Computed values

r2SCAN run on GeTe [#160], polar rhombohedral structure, in biaxial tension in (0001), equal strains in the plane, free along its normal (remark: past the first instability in r2SCAN) finished: mean in-plane Cauchy stress at a biaxial strain of 15% = 7.97 GPa, mean in-plane Cauchy stress at a biaxial strain of 16% = 8.24 GPa
r2SCAN run on TiAl [#123], L10 structure, in biaxial tension in (100), equal strains in the plane, free along its normal (remark: run without spin, though a magnetic state lies lower at the highest stress) finished: mean in-plane Cauchy stress at a biaxial strain of 0.8% = 1.45 GPa, mean in-plane Cauchy stress at a biaxial strain of 2% = 3.22 GPa, mean in-plane Cauchy stress at a biaxial strain of 4% = 5.72 GPa, mean in-plane Cauchy stress at a biaxial strain of 6% = 7.90 GPa, mean in-plane Cauchy stress at a biaxial strain of 8% = 9.46 GPa, mean in-plane Cauchy stress at a biaxial strain of 9% = 9.85 GPa
RPBE run on GaSb [#216], in biaxial tension in (110), equal strains in the plane, free along its normal finished: mean in-plane Cauchy stress at a biaxial strain of 0.8% = 0.70 GPa, mean in-plane Cauchy stress at a biaxial strain of 2% = 1.71 GPa, mean in-plane Cauchy stress at a biaxial strain of 4% = 3.14 GPa, mean in-plane Cauchy stress at a biaxial strain of 6% = 4.31 GPa, mean in-plane Cauchy stress at a biaxial strain of 8% = 5.23 GPa, mean in-plane Cauchy stress at a biaxial strain of 10% = 5.88 GPa
RPBE run on ZnO [#186], wurtzite structure, in biaxial tension in (0001), equal strains in the plane, free along its normal finished: mean in-plane Cauchy stress at a biaxial strain of 0.8% = 1.58 GPa, mean in-plane Cauchy stress at a biaxial strain of 2% = 3.80 GPa, mean in-plane Cauchy stress at a biaxial strain of 4% = 7.06 GPa, mean in-plane Cauchy stress at a biaxial strain of 6% = 9.69 GPa, mean in-plane Cauchy stress at a biaxial strain of 7.6% = 10.9 GPa, mean in-plane Cauchy stress at a biaxial strain of 8% = 11.0 GPa